Calculated properties

According to RPBE//r²SCAN+rVV10, the ligand transfer F* + SnCl4 → Cl* + SnFCl3, which hands Cl to a top Zr atom (originally bonded to 5 F and 3 O) on m-ZrO2(-111) fluorinated to 18.0 F per nm² (simulation cell with a 1.33 nm² cross-section parallel to the surface) (remark: not checked against measurements; the starting site has a lower form; the surface is metastable, as it has a lower form) has an energy of the deepest well located, relative to the separated reactants of 1.12 eV.
At the ωB97M-V//r²SCAN+rVV10 level, the ligand transfer F* + Zn(acac)2 → acac* + ZnF(acac), which hands acac to the added Al atom (originally bonded to 5 F) on α-AlF3(01-12) with a single AlF3 ad-unit (simulation cell with a 1.92 nm² cross-section parallel to the surface) (remark: not checked against measurements) shows an energy of the deepest well located, relative to the separated reactants of -2.94 eV.
At the r²SCAN+rVV10 level, the ligand transfer F* + HBr → Br* + HF, which hands Br to a top In atom (originally bonded to 3 O and 3 F) on fluorinated (111) facet of bixbyite In2O3 carrying 3.4 F per square nanometre (simulation cell with a 1.78 nm² cross-section parallel to the surface) (remark: not checked against measurements) shows an energy of the deepest well located, relative to the separated reactants of -1.98 eV and a reaction energy from the most strongly bound state found to the separated products of 1.13 eV.
According to RPBE//r²SCAN+rVV10, the ligand transfer F* + TiCl4 → Cl* + TiFCl3, which hands Cl to a top Ga atom (originally bonded to 3 F and 2 O) on fluorinated β-Ga2O3(010) with 11.6×10¹⁴ F/cm² (simulation cell with a 1.37 nm² cross-section parallel to the surface) (remark: not checked against measurements; the surface is metastable, as it has a lower form) has an energy of the deepest well located, relative to the separated reactants of -0.11 eV and a reaction energy from the most strongly bound state found to the separated products of -0.35 eV.
At the RPBE//r²SCAN+rVV10 level, the ligand transfer F* + TiCl4 → Cl* + TiFCl3, which hands Cl to a top Hf atom (originally bonded to 6 F) on amorphous HfF4 (simulation cell with a 1.39 nm² cross-section parallel to the surface) (remark: not checked against measurements; one site of one small amorphous model) shows an energy of the deepest well located, relative to the separated reactants of 0.76 eV and a reaction energy from the most strongly bound state found to the separated products of -0.68 eV.
According to r²SCAN+rVV10, the ligand transfer F* + HBr → Br* + HF, which hands Br to a top Sc atom (originally bonded to 5 F) on ScF3(100) at its fivefold site (1.62 nm² cell) (remark: not checked against measurements) has an energy of the deepest well located, relative to the separated reactants of -1.44 eV and a reaction energy from the most strongly bound state found to the separated products of 1.40 eV.
At the HSE06-D3(BJ)//r²SCAN+rVV10 level, the ligand transfer F* + AlCl(CH3)2 → Cl* + AlF(CH3)2, which hands Cl to a top Al atom (originally bonded to 4 F and 2 O) on amorphous AlOF (1.39 nm² cell) (remark: not checked against measurements; one site of one small amorphous model; the starting site has a lower form) shows an energy of the deepest well located, relative to the separated reactants of -2.17 eV and a reaction energy from the most strongly bound state found to the separated products of 2.35 eV.
According to ωB97M-V//r²SCAN+rVV10, the ligand transfer F* + NbCl5 → Cl* + NbFCl4, which hands Cl to a top Hf atom (originally bonded to 5 F and 3 O) on m-HfO2(-111) fluorinated to 18.3 F per nm² (simulation cell with a 1.31 nm² cross-section parallel to the surface) (remark: not checked against measurements; the starting site has a lower form; the surface is metastable, as it has a lower form) has an energy of the deepest well located, relative to the separated reactants of -1.30 eV.
According to rev-vdW-DF2//r²SCAN+rVV10, the ligand transfer F* + SiHCl(CH3)2 → Cl* + SiHF(CH3)2, which hands Cl to a top Zn atom (originally bonded to 5 F) on ZnF2(110) (1.65 nm² cell) (remark: not checked against measurements) has an energy of the deepest well located, relative to the separated reactants of -1.58 eV and a reaction energy from the most strongly bound state found to the separated products of 0.95 eV.
According to HSE06-D3(BJ)//r²SCAN+rVV10, the ligand transfer F* + AlCl(CH3)2 → Cl* + AlF(CH3)2, which hands Cl to a top Ga atom (originally bonded to 5 F) on fivefold-coordinated site on GaF3(01-12) (simulation cell with a 2.01 nm² cross-section parallel to the surface) (remark: not checked against measurements) has an energy of the deepest well located, relative to the separated reactants of -2.93 eV.
According to r²SCAN+rVV10, the ligand transfer F* + SiCl4 → Cl* + SiFCl3, which hands Cl to a top In atom (originally bonded to 6 F) on (01-12) InF3 (simulation cell with a 1.17 nm² cross-section parallel to the surface) (remark: not checked against measurements) has an energy of the deepest well located, relative to the separated reactants of -1.30 eV and a reaction energy from the most strongly bound state found to the separated products of 0.44 eV.
According to HSE06-D3(BJ)//r²SCAN+rVV10, the ligand transfer F* + GaCl3 → Cl* + GaFCl2, which hands Cl to a top La atom (originally bonded to 9 F) on (0001) LaF3 (simulation cell with a 1.33 nm² cross-section parallel to the surface) (remark: not checked against measurements) has an energy of the deepest well located, relative to the separated reactants of -1.98 eV and a reaction energy from the most strongly bound state found to the separated products of 2.11 eV.